First-principles data

Within DFT (PBE), a neutral hydrogen interstitial (H_{i}) in PbSiGe2 (R3m) (relative to the pure elements, supercell of 28 atoms) is found to have a formation energy E_f of 0.83 eV. An ultrathin sheet of In6TeSe2S3 (Cm) (1 layer thick) was studied in PBE+D3(BJ), where its formation enthalpy equals -0.42 eV/atom. ordered Mo0.5W0.5Se2 (P-3m1) was studied in PBE+D3(BJ), where its unit-cell parameter a equals 3.279 Å and its lattice constant c equals 25.51 Å. Within HSE06@PBE, an ultrathin sheet of SnF4 (tin(IV) fluoride) (I4/mmm) (2 ML) is found to have a computed minimum vertical band gap of 6.270 eV.